crystal; space group; system; functional; result; measured
NaNbF3; Pm-3m; at 12 GPa; PBE; "unit-cell edge length a 4.103 Å; density 4.157 g/cm^3; mean nearest-neighbour distance 2.221 Å; average distance from the Na site to its 12 nearest neighbors 2.901 Å"; -
Tm6Co6Sb17; I-43m; -; PBE; unit-cell edge length a 11.12 Å; -
K5Mn2FeO6; I-42d; -; PBE+U; "unit-cell edge length a 8.691 Å; cell length c 14.21 Å"; -
HfSnSeS3; -; 2D sheet, uniaxial ΔL/L0 = -1.6% along the in-plane direction orthogonal to a shortest lattice vector; PBE; "unit-cell edge length a 7.412 Å; unit-cell edge length b 12.84 Å; mean nearest-neighbour distance 2.586 Å; thickness between the outermost atoms 3.295 Å; shortest center-to-vertex distance in the Sn coordination polyhedron 2.582 Å; longest Sn bond length in the first coordination shell 2.686 Å"; -
YBiIn2O6; P-3m1; biaxially strained by +3% in the (0001) plane; PBEsol; "unit-cell edge length a 3.781 Å; cell length c 12.06 Å; density 6.934 g/cm^3; mean nearest-neighbour distance 2.156 Å; shortest center-to-vertex distance in the In coordination polyhedron 2.064 Å; longest In bond length in the first coordination shell 2.184 Å"; -
Mg2ZnCl6; C2/m; biaxially strained by -1% in the (100) plane; PBE+D3(BJ); "unit-cell edge length a 6.240 Å; unit-cell edge length b 10.67 Å; cell length c 6.141 Å; density 2.808 g/cm^3; mean nearest-neighbour distance 2.475 Å; shortest center-to-vertex distance in the Mg coordination polyhedron 2.488 Å"; -
CaIn2Si2; P4mm; -1% biaxial strain in the (001) plane; r2SCAN; "unit-cell edge length a 4.343 Å; cell length c 7.283 Å; density 3.940 g/cm^3; mean nearest-neighbour distance 2.781 Å; shortest center-to-vertex distance in the Si coordination polyhedron 2.686 Å; longest Si bond length in the first coordination shell 3.187 Å"; -
Ba2ZrPbO6; P4/mmm; biaxially strained by +2.4% in the (001) plane; PBEsol; "unit-cell edge length a 4.333 Å; cell length c 8.317 Å; density 7.114 g/cm^3; mean nearest-neighbour distance 2.288 Å; shortest center-to-vertex distance in the Pb coordination polyhedron 2.126 Å; longest Pb bond length in the first coordination shell 2.167 Å"; -
LiNbO3; P21/c; -0.75% uniaxial strain parallel to [100]; PBEsol; "unit-cell edge length a 6.153 Å; unit-cell edge length b 8.208 Å; cell length c 9.430 Å; density 4.124 g/cm^3; mean nearest-neighbour distance 1.901 Å; shortest center-to-vertex distance in the Li coordination polyhedron 1.899 Å"; unstrained LiNbO3 (R3c): density = 4.64 g/cm³ (298 K)
Ta3NbN4O4; Cm; +1% biaxial strain in the (001) plane; r2SCAN; "unit-cell edge length a 13.22 Å; unit-cell edge length b 3.900 Å; cell length c 6.713 Å; density 7.624 g/cm^3; mean nearest-neighbour distance 1.948 Å; shortest center-to-vertex distance in the Ta coordination polyhedron 1.913 Å"; -
Ge2Ga2Te5; P-3m1; -; rev-vdW-DF2; "unit-cell edge length a 4.131 Å; cell length c 16.51 Å; density 6.281 g/cm^3; mean nearest-neighbour distance 2.843 Å; shortest center-to-vertex distance in the Ge coordination polyhedron 2.903 Å; longest Ge bond length in the first coordination shell 2.975 Å"; -
W4MoCAs4; P3m1; biaxially strained by -1.5% in the (11-20) plane; r2SCAN; "unit-cell edge length a 3.205 Å; cell length c 16.27 Å; density 12.93 g/cm^3; mean nearest-neighbour distance 2.434 Å; shortest center-to-vertex distance in the As coordination polyhedron 2.503 Å; longest As bond length in the first coordination shell 2.543 Å"; -
Ga4AlPAs4; R3m; -2% biaxial strain in the (0001) plane; PBEsol; "unit-cell edge length a 3.895 Å; cell length c 49.16 Å; density 4.910 g/cm^3; mean nearest-neighbour distance 2.396 Å; shortest center-to-vertex distance in the P coordination polyhedron 2.354 Å; longest P bond length in the first coordination shell 2.374 Å"; -
YScAlN3; P2/c; at 10 GPa; PBEsol; "unit-cell edge length a 7.641 Å; unit-cell edge length b 6.241 Å; cell length c 5.441 Å; density 5.193 g/cm^3; mean nearest-neighbour distance 2.138 Å; shortest center-to-vertex distance in the Al coordination polyhedron 2.036 Å"; -
BaTi2O5; C2/m; -; PBE; "unit-cell edge length a 17.04 Å; unit-cell edge length b 3.906 Å; cell length c 9.663 Å; density 4.976 g/cm^3; mean nearest-neighbour distance 1.989 Å; angle β between the conventional lattice vectors a and c 102.9 °"; BaTi2O5 (monoclinic, C2): density = 5.2 g/cm³ (single crystal)
Hg3CdS2Te2; P4/mmm; -; PBE; "unit-cell edge length a 4.172 Å; cell length c 11.79 Å; density 8.364 g/cm^3; mean nearest-neighbour distance 2.866 Å; shortest center-to-vertex distance in the S coordination polyhedron 2.756 Å; longest S bond length in the first coordination shell 3.140 Å"; -